Crystal; Case; Method; Remark; Vertical CTL from q = 0 to q = +1 with respect to the GaAs VBM [eV]; Structural relaxation energy after vertical charging, q = 0 to q = +1 [eV]; Mass-weighted structural difference between the equilibrium geometries in charge states +1 and 0 [amu^½ Å]
H interstitial in the interfacial region of Al2O3 on As-terminated (001) GaAs; 1.0 Å inside GaAs from interface 2 between its bottom As-terminated (001) surface and Al2O3, bound to 1 As in the +1 charge state and 1 As in the -1 state; hybrid DFT (HSE06); "one site in one model; one charge is only metastable; this method missed its lab check; includes rebonding"; 0.53; 0.92; 9.6